Calculated properties

Q: What does RPBE give for neutral V_Cd (next to 4 Te) in Cd3SeTe2 [No. 186] (calculated in a cell of 36 atoms) (remark: doubtful: the moment doesn't fit the electron count, so bands are partly filled on this k-mesh)?
A: The net spin magnetisation per cell is 0.586 μ_B and the maximum local spin moment is 0.100 μ_B.

Q: What does optB86b-vdW give for neutral F_i in Ge3N4 [No. 220] (calculated in a cell of 28 atoms)?
A: The net spin magnetisation per cell is 1 μ_B and the maximum local spin moment is 0.089 μ_B.

Task: estimate the PBE result for Se_Cl in ClMg2P [No. 160] (biaxially strained by +1.2% in the ordered crystal's own (0001) plane, 1 out of 7) (remark: doubtful: the moment doesn't fit the electron count, so bands are partly filled on this k-mesh).
Answer: net spin magnetisation per cell 0.556 μ_B and maximum local spin moment 0.039 μ_B

Task: estimate the LDA result for F substituting for O (site 3 of 4) in HfZrO4 [P21/m] (12.5% F) (remark: doubtful: the moment doesn't fit the electron count, so bands are partly filled on this k-mesh).
Answer: net spin magnetisation per cell 0.813 μ_B and maximum local spin moment 0.178 μ_B

Q: What does PBEsol give for neutral V_Si (site 2 of 13) in GeSi13 [No. 160] (calculated in a cell of 42 atoms)?
A: The net spin magnetisation per cell is 0.093 μ_B and the maximum local spin moment is 0.010 μ_B.

Q: What does rVV10 give for neutral S_i in S4TiZr [No. 164] (calculated in a cell of 24 atoms) (remark: doubtful)?
A: The net spin magnetisation per cell is 0.247 μ_B and the maximum local spin moment is 0.034 μ_B.

Q: What does PBE give for neutral Sn_i in vacancy-ordered double perovskite Cs2I6Sn (calculated in a cell of 36 atoms) (remark: doubtful)?
A: The net spin magnetisation per cell is 0.489 μ_B and the maximum local spin moment is 0.065 μ_B.

Q: What does LDA give for In_Pd in NiPd [No. 166] (with 25% indium) (remark: doubtful)?
A: The net spin magnetisation per cell is 1.868 μ_B.

Task: estimate the PBEsol result for neutral V_Ga in GaInO4Zn [No. 160] (calculated in a cell of 28 atoms).
Answer: net spin magnetisation per cell 3 μ_B and maximum local spin moment 0.377 μ_B

Q: What does r2SCAN give for Cu_Cd in Al2CdO4 [No. 141] (1/4 substitution)?
A: The net spin magnetisation per cell is 1 μ_B and the maximum local spin moment is 0.699 μ_B.

Task: estimate the LDA result for a neutral Te vacancy (site 3 of 4) in GeSc4Te7 [P-3m1] (36-atom cell) (remark: doubtful: the moment doesn't fit the electron count, so bands are partly filled on this k-mesh).
Answer: net spin magnetisation per cell 0.616 μ_B and maximum local spin moment 0.144 μ_B

Task: estimate the LDA result for As_Ge in 2H-GeSi (with 25% arsenic) (remark: doubtful).
Answer: net spin magnetisation per cell 0.066 μ_B and maximum local spin moment 0.013 μ_B

Q: What does PBEsol give for a neutral Cu vacancy in KCuO [I4/mmm] (36-atom cell)?
A: The net spin magnetisation per cell is 0.998 μ_B and the maximum local spin moment is 0.169 μ_B.

Task: estimate the PBEsol result for N_O (5-fold site) in BiLi7O6 [No. 146] (1/12 substitution).
Answer: net spin magnetisation per cell 1 μ_B and maximum local spin moment 0.616 μ_B

Q: What does PBEsol+D3(BJ) give for Pb_In (next to 1 As and 3 P) in AlAs2In2P [No. 156] (1/8 substitution) (remark: doubtful: the moment doesn't fit the electron count, so bands are partly filled on this k-mesh)?
A: The net spin magnetisation per cell is 0.545 μ_B and the maximum local spin moment is 0.056 μ_B.

Task: estimate the r²SCAN+rVV10 result for Bi_Sn in dolomite-type B2O6SnSr [No. 148] (1/4 substitution).
Answer: net spin magnetisation per cell 1 μ_B and maximum local spin moment 0.132 μ_B

Task: estimate the r²SCAN+rVV10 result for P_S (site 2 of 3) in S3SeSnZr [No. 156] (1/12 substitution) (remark: doubtful).
Answer: net spin magnetisation per cell 0.125 μ_B and maximum local spin moment 0.022 μ_B

Q: What does PBEsol give for neutral V_Al in AlGaP2 [No. 156] (calculated in a cell of 36 atoms)?
A: The net spin magnetisation per cell is 1.072 μ_B and the maximum local spin moment is 0.176 μ_B.

Q: What does rev-vdW-DF2 give for neutral V_S (4-fold site) in Ga2NiS4 [No. 12] (calculated in a cell of 28 atoms) (remark: doubtful)?
A: The net spin magnetisation per cell is 0.217 μ_B and the maximum local spin moment is 1.061 μ_B.

Q: What does LDA give for In_Zn (site 1 of 4) in MnSe5Zn4 [No. 8] (1/12 substitution) (remark: doubtful: the moment doesn't fit the electron count, so bands are partly filled on this k-mesh)?
A: The net spin magnetisation per cell is 14.12 μ_B and the maximum local spin moment is 4.674 μ_B.

Task: estimate the PBEsol result for neutral V_C (site 2 of 4) in C4Si3Sn [No. 156] (calculated in a cell of 32 atoms) (remark: doubtful: the moment doesn't fit the electron count, so bands are partly filled on this k-mesh).
Answer: net spin magnetisation per cell 0.565 μ_B and maximum local spin moment 0.107 μ_B

Task: estimate the r²SCAN+D3(BJ) result for neutral V_Al (site 2 of 4) in Al2GaN3 [No. 156] (calculated in a cell of 48 atoms).
Answer: net spin magnetisation per cell 3 μ_B and maximum local spin moment 0.514 μ_B

Q: What does r2SCAN give for As substituting for Se (next to 3 Sb) in a sheet of GeSb2Se4 (under +2.4% of biaxial strain in its plane, 25% As) (remark: doubtful)?
A: The net spin magnetisation per cell is 0.210 μ_B and the maximum local spin moment is 0.033 μ_B.

Q: What does PBE give for N_O (3-fold site) in MgO3Ti [No. 12] (1/18 substitution)?
A: The net spin magnetisation per cell is 1 μ_B and the maximum local spin moment is 0.670 μ_B.